First-principles data

| Formula | Case | Theory | Remark | H(298 K) − ΣH(free reactants, 298 K) [kJ/mol] |
|---|---|---|---|---|
| reactant complex of the gas-phase reaction Hf(CH3O)(MeCp)2(CH3) + C6H5OH → Hf(OC6H5)(MeCp)2(CH3) + CH3OH | singlet; second reactant: a molecular model of a phenolic hydroxyl; surface modeled: an oxidised carbon mask, or a resist | ωB97M-V//ωB97X-D3(BJ) | not checked against measurements | -42.0 |
| the reactant complex of the gas-phase insertion MoF5 + SiCl2 → Mo(SiCl2F)F4 | doublet | PW6B95-D3(BJ)//ωB97X-D3(BJ) | not checked against measurements | -95.3 |
| product complex for the gas-phase abstraction reaction NbF5 + SiH3 → NbF4 + SiH3F | spin-1/2 state | PW6B95-D3(BJ)//ωB97X-D3(BJ) | not checked against measurements | -150.7 |
| intermediate of the gas-phase ligand exchange ScCp2Cl + AlH3 → ScHCp2 + AlH2Cl | in the singlet state, with the new bonds and those yet to be cleaved | ωB97M-V//ωB97X-D3(BJ) | not checked against measurements | -156.7 |
| product-side complex in the gas-phase protolytic ligand exchange CoCl2 + HI → CoClI + HCl | quartet state | PW6B95-D3(BJ)//ωB97X-D3(BJ) | not checked against measurements | -50.0 |
| pre-reaction complex of the gas-phase ligand exchange TaF5 + Zn(C2H5)2 → Ta(C2H5)F4 + Zn(C2H5)F | total electron spin 0 | r2SCAN-D4//ωB97X-D3(BJ) | not checked against measurements | -26.9 |
| reactant complex of the gas-phase reaction HfCpCl3 + C6H5OH → Hf(OC6H5)Cl3 + CpH | singlet; second reactant: a molecular model of a phenolic hydroxyl; surface modeled: an oxidised carbon mask, or a resist | r2SCAN-D4//ωB97X-D3(BJ) | not checked against measurements | -30.9 |
| the reactant complex of the gas-phase abstraction AlH(CH3)2 + H → Al(CH3)2 + H2 | doublet | PBE0-D3(BJ)//ωB97X-D3(BJ) | not checked against measurements | -50.4 |
| reactant complex of the gas-phase protolysis SiH3N(CH3)2 + HCOOH → SiH2(N(CH3)2)(OCHO) + H2 | total electron spin 0 | PBE0-D3(BJ)//ωB97X-D3(BJ) | not checked against measurements | -39.3 |
| reactant complex (RC) for the insertion reaction ZnCl2 + SiF2 → Zn(SiClF2)Cl in the gas phase | total electron spin 0 | PBE0-D3(BJ)//ωB97X-D3(BJ) | not checked against measurements | -40.1 |
| intermediate of the gas-phase ligand exchange Cu(P(CH3)3)Cp + AlH3 → CuH(P(CH3)3) + AlH2Cp | in the singlet state, with the new bonds and those yet to be cleaved | PW6B95-D3(BJ)//ωB97X-D3(BJ) | not checked against measurements | -105.8 |
| MoOClF3···SiF(OSiH3)3 product complex formed from MoOF4 and SiCl(OSiH3)3 in the gas phase | singlet; second reactant: a molecular model of a chloride; surface modeled: silica | PBE0-D3(BJ)//ωB97X-D3(BJ) | not checked against measurements | -74.8 |
| WF6···CH3 pre-reaction complex for gas-phase abstraction leading to WF5 + CH3F | spin-1/2 state | PBE0-D3(BJ)//ωB97X-D3(BJ) | not checked against measurements; strong spin-orbit coupling is left out | -0.4 |
| gas-phase ligand-exchange intermediate (reactants Ir(CH2CHCH2)(CO)3 + AlH3, products IrH(CO)3 + AlH2(CH2CHCH2)) | off-pathway species, S = 0, with both reactant-side and product-side bonds | r2SCAN-D4//ωB97X-D3(BJ) | not checked against measurements | -99.1 |
| the reactant complex of the gas-phase reaction Si(CH3)3(NHSi(CH3)3) + Si(OH)(OSiH3)3 → Si(CH3)3(OSi(OSiH3)3) + Si(CH3)3(NH2) | singlet; second reactant: a molecular model of a lone silanol; surface modeled: silica | r2SCAN-D4//ωB97X-D3(BJ) | not checked against measurements | -44.8 |
| product complex (PC) for the ligand exchange Co(CH2CHCH2)(CO)3(g) + Si2H6(g) → CoH(CO)3(g) + CH2CHCH2SiH2SiH3(g) | total electron spin 0 | PW6B95-D3(BJ)//ωB97X-D3(BJ) | not checked against measurements | -10.5 |
| intermediate on the gas-phase potential energy surface for RhCl(CO)2 + Si2Cl6 → Rh(SiCl3)(CO)2 + SiCl4 | singlet, with only the breaking Rh–Cl and forming Rh–Si bonds present among the reacting bonds | PW6B95-D3(BJ)//ωB97X-D3(BJ) | not checked against measurements | -125.7 |
| the product complex of the gas-phase ligand exchange NbI5 + Al(CH3)3 → Nb(CH3)I4 + Al(CH3)2I | singlet | ωB97M-V//ωB97X-D3(BJ) | not checked against measurements | -112.0 |
| reactant complex of the gas-phase reaction Al(CH3CH(CH3)O)(CH3)2 + cyclo[OSiH2OSiH2OSiH2OSiH2] → Al(OSiH2OSiH2OSiH2OSiH2OCH(CH3)2)(CH3)2 | singlet; second reactant: a molecular model of a siloxane ring of four Si; surface modeled: silica | ωB97M-V//ωB97X-D3(BJ) | not checked against measurements | -75.9 |
| product complex (PC) for the ligand exchange MoCl4(g) + SiH2I2(g) → MoCl3I(g) + SiH2ClI(g) | S = 1 | PW6B95-D3(BJ)//ωB97X-D3(BJ) | not checked against measurements | -37.9 |
| pre-reaction complex of the gas-phase reaction Si(CH3)3(OCH3) + Si(OH)(OSiH3)3 → Si(OH)(CH3)3 + Si(OCH3)(OSiH3)3 | singlet; second reactant: a molecular model of a lone silanol; surface modeled: silica | PW6B95-D3(BJ)//ωB97X-D3(BJ) | not checked against measurements | -42.5 |
| product complex of the gas-phase protolysis RuCp2 + HI → RuCpI + CpH | total electron spin 0 | PBE0-D3(BJ)//ωB97X-D3(BJ) | not checked against measurements | 7.7 |
| entrance-channel complex of the gas-phase NbCl5 + H2O2 → Nb(OOH)Cl4 + HCl protolysis | total electron spin 0 | ωB97M-V//ωB97X-D3(BJ) | not checked against measurements | -63.5 |
| entrance-channel complex of the gas-phase ScBr3 + N2H4 → Sc(NH2NH)Br2 + HBr protolysis | total electron spin 0 | PBE0-D3(BJ)//ωB97X-D3(BJ) | not checked against measurements | -158.9 |